Simulation summary

SiGe [Cm] was studied in GGA-PBEsol, where its a equals 17.09 Å, its b equals 3.936 Å and its unit cell dimension c equals 7.866 Å. Within HSE06@PBE, kieserite-type MgH2SeO5 is found to have a calculated width of the largest electronic gap close to E_F of 5.420 eV and a calculated HOMO-LUMO gap of 5.420 eV. Within r²SCAN+SOC, a neutral missing Zr atom (v_Zr) (site 1 of 2) in HfZr3N4 [Imm2] (32-atom cell, from the pure elements) (remark: doubtful: it includes the strain energy of another functional's geometry) is found to have a defect formation enthalpy ΔH_f of 4.2 eV. Within DFT-LDA, PdPt3GeSi3 [Pm] is found to have a density of states N(E) averaged over approximately E_F ± 0.4 eV of 0.254 states/eV per atom. N incorporated on the O sublattice (N_O) (next to 1 Ga and 3 Zn) in indium gallium zinc oxide [R3m] (1 in 16) was studied in GGA-PBE, where its a equals 3.358 Å, its unit cell dimension c equals 26.24 Å, its mean distance between the dopant and its 4 nearest neighbours equals 1.998 Å and its relative change in volume per atom equals 0.207 %. Y3SeS2 [Immm] was studied in GGA-PBEsol, where its density ρ equals 5.341 g cm⁻³, its avg. NN distance r_NN equals 2.725 Å, its a equals 3.906 Å, its b equals 5.539 Å, its unit cell dimension c equals 11.78 Å and its average nearest-neighbor distance around S (CN = 6) equals 2.742 Å. Within GGA-PBE, O incorporated on the N sublattice (O_N) (next to 2 In and 4 Sc) in ScInN2 [P4/mmm] (1 in 16) is found to have a ΔE_sub of -2.6 eV. The (100) surface of WMoSi4 [C2/m] (15.7 Å film) was studied in GGA-PBEsol (remark: doubtful: it includes the strain energy of another functional's geometry), where its surface energy σ equals 2.7 J m-2.